Computed values

Formula	System	Theory	Remark	Result
baddeleyite-type hafnium oxide	Cu-on-Hf substitution, net spin 1 μB at charge 0 and 2 μB at charge -1, in a metastable form at charge 0	DD-r2SCAN	the same atoms are lower as another defect; may be a broken-symmetry spin state; the spin is unsure	configuration coordinate displacement ΔQ for the 0/-1 transition 3.04 amu^½ Å; ΔR<sub>max</sub> between charge states 0 and -1 0.12 Å
(Al, F) co-doped rutile TiO<sub>2</sub> with 1 Al replacing Ti and 1 F replacing O in 8 formula units	lowest arrangement found, (110) film at 0% biaxial strain, space group Cm	r2SCAN+rVV10	not checked against measurements	effective co-ordination number of titanium 5.7; greatest distance of any Ti atom from its ideal site 0.22 Å; greatest distance of any O atom from its ideal site 0.08 Å; greatest distance of any F atom from its ideal site 0.09 Å